[r²SCAN] orthorhombic PtPd2Rh2 [Cmcm]: field gradient Vzz (Pt) = -1.21 ×10²¹ V/m², field gradient's asymmetry (Pt) = 0.09
[r²SCAN] rhombohedral AuPtPd2Sc4 [R-3m]: field gradient Vzz (Pt) = 1.46 ×10²¹ V/m², field gradient's asymmetry (Pt) = 0.00
[r²SCAN] monoclinic PtPd4Ti [C2/m]: field gradient Vzz (Pt) = 17.8 ×10²¹ V/m², field gradient's asymmetry (Pt) = 0.29
[r²SCAN] La8IrAg2 [C2/m]: field gradient Vzz (Ir) = 39.0 ×10²¹ V/m², field gradient's asymmetry (Ir) = 0.49, quadrupole coupling size (Ir) = 769 MHz, highest NQR line (Ir) = 400 MHz
[r²SCAN] Sc2CoIr [P4/mmm]: field gradient Vzz (Ir) = -0.49 ×10²¹ V/m², field gradient's asymmetry (Ir) = 0.00, quadrupole coupling size (Ir) = 9.67 MHz, highest NQR line (Ir) = 4.83 MHz
[r²SCAN] tetragonal In2PtPdCa [P4/nmm]: field gradient Vzz (Pt) = -10.1 ×10²¹ V/m², field gradient's asymmetry (Pt) = 0.00
[r²SCAN] orthorhombic Ag2PtLa5 [Pbam]: field gradient Vzz (Pt) = 41.2 ×10²¹ V/m², field gradient's asymmetry (Pt) = 0.16
[r²SCAN] tetragonal SnGaAuPdBa [P4/nmm]: field gradient Vzz (Au) = 3.95 ×10²¹ V/m², field gradient's asymmetry (Au) = 0.00
[r²SCAN] orthorhombic Al6PtIr5 [Cmmm]: field gradient Vzz (Pt) = 10.7 ×10²¹ V/m², field gradient's asymmetry (Pt) = 0.05
[r²SCAN] tetragonal Zn2CuPt [I4/mmm]: field gradient Vzz (Pt) = 1.82 ×10²¹ V/m², field gradient's asymmetry (Pt) = 0.00
[r²SCAN] monoclinic Sn2AuLa [P21/m]: field gradient Vzz (Au) = -17.2 ×10²¹ V/m², field gradient's asymmetry (Au) = 0.35
[r²SCAN] tetragonal AgPtHf [P4/nmm]: field gradient Vzz (Hf) = 6.45 ×10²¹ V/m², quadrupole coupling size (Hf) = 526 MHz, highest NQR line (Hf) = 113 MHz, field gradient Vzz (Pt) = -20.5 ×10²¹ V/m², field gradient's asymmetry (Pt) = 0.00
[r²SCAN] tetragonal SnPt4Rh4 [I4/mmm]: field gradient Vzz (Rh) = -0.48 ×10²¹ V/m², field gradient's asymmetry (Rh) = 0.20, field gradient Vzz (Pt) = 3.08 ×10²¹ V/m², field gradient's asymmetry (Pt) = 0.09
[r²SCAN] LaIr6Ge6 [P6/mmm]: field gradient Vzz (Ir) = 6.56 ×10²¹ V/m², field gradient's asymmetry (Ir) = 0.08
[r²SCAN] monoclinic Zn11PtMg [C2/m]: field gradient Vzz (Pt) = 7.87 ×10²¹ V/m², field gradient's asymmetry (Pt) = 0.24
[r²SCAN] orthorhombic Ir2RhMg3YGd2 [Amm2]: field gradient Vzz (Ir) = 14.8 ×10²¹ V/m², field gradient's asymmetry (Ir) = 0.19, quadrupole coupling size (Ir) = 291 MHz, highest NQR line (Ir) = 146 MHz
[r²SCAN] La2IrAu3Ga4 [P-4m2]: field gradient Vzz (Ir) = -8.73 ×10²¹ V/m², field gradient's asymmetry (Ir) = 0.00
[r²SCAN] orthorhombic Au2Pd2Ca3Ge4 [Immm]: field gradient Vzz (Au) = 34.9 ×10²¹ V/m², field gradient's asymmetry (Au) = 0.30
[r²SCAN] orthorhombic Ag6PtPd5 [Immm]: field gradient Vzz (Pt) = -4.75 ×10²¹ V/m², field gradient's asymmetry (Pt) = 0.04
[r²SCAN] monoclinic GaAg2Ca8 [Cm]: field gradient Vzz (Ag) = -6.20 ×10²¹ V/m², field gradient's asymmetry (Ag) = 0.82, field gradient Vzz (Ga) = 6.81 ×10²¹ V/m², field gradient's asymmetry (Ga) = 0.10, quadrupole coupling size (Ga) = 28.2 MHz, highest NQR line (Ga) = 14.1 MHz
[r2SCAN+rVV10] Hg2CdTe2S [Cmc21]: field gradient Vzz (Hg) = -3.36 ×10²¹ V/m², field gradient's asymmetry (Hg) = 0.92, quadrupole coupling size (Hg) = 31.5 MHz, highest NQR line (Hg) = 17.8 MHz
[r²SCAN] tetragonal Zn2Ir2SrB [P4/mmm]: field gradient Vzz (Ir) = -23.8 ×10²¹ V/m², field gradient's asymmetry (Ir) = 0.51
[r2SCAN+rVV10] trigonal Eu2RbCl6 [P-31m]: field gradient Vzz (Rb) = 0.85 ×10²¹ V/m², field gradient's asymmetry (Rb) = 0.00, quadrupole coupling size (Rb) = 2.74 MHz, highest NQR line (Rb) = 1.37 MHz, field gradient Vzz (Cl) = -2.50 ×10²¹ V/m², field gradient's asymmetry (Cl) = 0.28
[r2SCAN+rVV10] Cs2AuPS4 [Pbcm]: field gradient Vzz (Au) = -55.2 ×10²¹ V/m², field gradient's asymmetry (Au) = 0.01, quadrupole coupling size (Au) = 730 MHz, highest NQR line (Au) = 365 MHz